When an isolated sheet of tungsten molybdenum oxide WMoO₆ (biaxial strain ε_∥ = -0.75%) is calculated with PBEsol+U (remark: doubtful), the ionization potential is 7.88 eV.